[HSE06 on r2SCAN geometries] MgZnO2 (Pmc21) with Ga on 6.25% of the Mg sites (1.3×10²¹ cm⁻³), ordered alloy, periodic array of neutral dopants, at the undoped r2SCAN lattice, no spin-orbit coupling (remark: this method missed its lab check): calculated band gap change of the undoped host at the same electron concentration in a jellium background = -0.164 eV, blue shift of the absorption edge of the undoped host at the same electron concentration in jellium = 0.994 eV, optical effective mass for the same electron doping modelled by a uniform neutralising background instead of dopants = 0.473 m0, unscreened plasma frequency of the undoped host with the same number of electrons in a jellium background = 1.96 eV
[DFT-r2SCAN] amorphous In-Ga oxide (In:Ga = 3:1), In atom (bonded to 6 O; 3.20 Å from the defect) at interstitial H (charge +1; as a hydroxyl; nearest metals Ga at 2.2 Å, In at 2.6 Å, In at 3.0 Å, Ga at 3.1 Å and In at 3.2 Å) (remark: not checked against measurements; a learned potential made the glass; without the cell's charged background, about 0.2 eV higher per unit of positive charge; with the core hole its sign may differ): initial-state indium 1s core-electron binding energy minus its mean value in the film without defects = -0.08 eV, change in the atom's initial-state In 1s binding energy on introducing the defect = 0.06 eV